DFT results

formula; symmetry; system; theory; Seebeck coefficient at 600 K (doping 1e+18 per cm³) [μV/K]; Seebeck coefficient at 600 K (doping 1e+19 per cm³) [μV/K]; Seebeck coefficient at 600 K (doping 1e+20 per cm³) [μV/K]; Seebeck coefficient at 600 K (doping 1e+21 per cm³) [μV/K]
orthorhombic Bi2GeO5; Cmc21; mobile electrons; HSE06 with spin–orbit coupling; -541; -345; -162; -29
orthorhombic SrMg2WN4; Pmn21; holes in the valence band; HSE06 with spin–orbit coupling; 786; 588; 391; 202
monoclinic Y2O3; C2/m; holes in the valence band; HSE06 with spin–orbit coupling; 803; 605; 407; 216
trigonal Bi2O2S; P-3m1; holes in the valence band; HSE06 with spin–orbit coupling; 705; 507; 316; 149